Simulation summary

Mn4Rh3Pt [P4/mmm] by the RPA on a reaction (on r2SCAN's orbitals) → reaction energy for release of solid Mn (RPA) 0.58 eV per Mn atom